Simulation summary

| compound | space group | system | functional | net magnetization [Bohr magnetons per atom] |
|---|---|---|---|---|
| Mn2Zr2CSn2 | I4/mmm | on the lattice of Mn2Zr2CGe2 | DFT-LDA | 0.24 |
| Fe3Co2PdNi6 | Pmm2 | - | r2SCAN meta-GGA | 1.42 |
| cubic Ni7Si | Fm-3m | +2.4% [111] uniaxial strain | DFT (PBEsol) | 0.33 |
| cubic TaCo2 | Fd-3m | ε_biax = +1.5% in the (001) plane | DFT (PBEsol) | 0.21 |